Computed values

DFT (PBEsol) gives diamond (carbon) (under biaxial strain of +1.6% in the (001) plane) (remark: without LO-TO splitting) a top zone-centre optical mode of 1280 cm⁻¹. Experiment gives unstrained C (diamond, Fd-3m) a highest zone-centre phonon of 1332 cm⁻¹ (single crystal, T2g, Raman).
PET-OMAD-S (machine-learned potential) predicts that Al3PSb2 in I-4m2 (remark: without LO-TO splitting) has a top zone-centre optical mode of 378 cm⁻¹.